Simulation summary

* tetragonal Cd4BeTe5 (I-4, no. 82): r2SCAN+rVV10 rms vibrational amplitude of cadmium along a single axis at T = 298 K 0.145 Å, rms vibrational amplitude of beryllium along a single axis at T = 298 K 0.124 Å, rms vibrational amplitude of tellurium along a single axis at T = 298 K 0.121 Å
* perovskite BaHfS3: HSE06 with spin–orbit coupling intrinsic S at T = 900 K (DOS scattering model) -1007 μV K⁻¹
* NbV/amorphous silica: DFT-r2SCAN (remark: a learned potential made the glass) unrelaxed W_sep 2.086 J/m²
* tetragonal BaLa2PdO5 (P4/mbm, no. 127), K on the Ba site (K_Ba), in the growth that favours it most: r2SCAN with HSE06 band edges (remark: further charges may be stable) formation energy for EF in the middle of the band gap -0.63 eV
* trigonal Hf2Ti3N4 (P-3m1, no. 164): DFT-r2SCAN universal elastic anisotropy index 0.23
* Hf4CoAuP2 (Pm): DFT-r2SCAN ηQ(Co) 0.09, gold electric field gradient (Vzz) 28.2 ×10²¹ V/m², ηQ(Au) 0.93
* cubic Ca3Ni6Ge2 (Im-3m, no. 229): DFT-r2SCAN magnetic moment 0.0 μB per atom
* rhombohedral SnP2Se3S3 (R3, no. 146): r2SCAN+rVV10 rms vibrational amplitude of tin along a single axis at T = 298 K 0.109 Å, rms vibrational amplitude of phosphorus along a single axis at T = 298 K 0.101 Å, rms vibrational amplitude of selenium along a single axis at T = 298 K 0.122 Å, rms vibrational amplitude of sulfur along a single axis at T = 298 K 0.120 Å
* orthorhombic RbCdAuS2 (Pcca, no. 54), electrons as charge carriers: HSE06 with spin–orbit coupling 300 K Seebeck coefficient when doped to 1e+21 carriers per cubic centimeter -28 μV K⁻¹
* trigonal germanium nitride (10-10)/monoclinic bismuth diselenide (100) junction: r2SCAN+rVV10 with HSE06 band edges valence band lineup (Ge3N4 measured from BiSe2) -1.18 eV, conduction band lineup (Ge3N4 measured from BiSe2) 1.94 eV
* tetragonal MnPdAuZn (I-4m2, no. 119), 197Au Mössbauer spectroscopy: DFT-r2SCAN Au Mössbauer ΔEQ 0.24 mm/s, gold electric field gradient (Vzz) 2.31 ×10²¹ V/m², ηQ(Au) 0.08
* indium monoselenide/GeBi2Te4 vdW heterojunction: HSE06 with a spin-orbit shift theoretical band gap of GeBi2Te4 0.532 eV, theoretical band gap of InSe 2.388 eV